DFT results

| Formula | Space group | Case | Theory | Remark | ⁶⁷Zn isotropic hyperfine interaction A_iso [MHz] | Axial hyperfine parameter b(⁶⁷Zn) (where A∥ = a + 2b) [MHz] |
|---|---|---|---|---|---|---|
| wurtzite zinc oxide | P6_3mc | As_Zn, charge +2, spin 1/2, about C3v symmetry, nucleus: Zn with 4 O at 1.96 to 1.99 Å, 5.63 Å from the atom with the most spin, mean of 3 alike | r²SCAN on HSE06 geometries | this charge is never the stable one; the isotropic part lacks core polarization | 1.04 | 0.09 |
| IGZO (InGaZnO4) | P2/m | V_Ga, Ga and Zn ordered in rows, charge -2, spin 1/2, about Cs symmetry, nucleus: Zn with 4 O at 1.95 to 2.01 Å, 1.97 Å from the atom with the most spin, mean of 2 alike | HSE06 hybrid DFT | this charge is never the stable one; a lower, rearranged state exists; the state is in doubt; the isotropic part lacks core polarization | -17.8 | -1.76 |